Q: What does HSE06 give for Ni4SnSb in P4mm (+4.5% shear strain between [001] and [110])?
A: The density of states within about 0.2 eV of the Fermi energy is 0.413 states/eV per atom, the energy difference ΔE with respect to the unstrained lattice is -4.450 meV/atom and the shearing stress (τ) is -2.268 GPa.

Task: estimate the PBEsol result for MnFe6 in C2/m (+3% uniaxial strain along [010], other dimensions held) (remark: not the ground state; doubtful).
Answer: density of states within about 0.2 eV of the Fermi energy 1.507 states/eV per atom, spin polarisation near the Fermi level -2.14 %, maximum local spin moment 1.322 μB, energy difference ΔE with respect to the unstrained lattice 12.37 meV/atom and axial stress under uniaxial loading (tensile positive) 10.63 GPa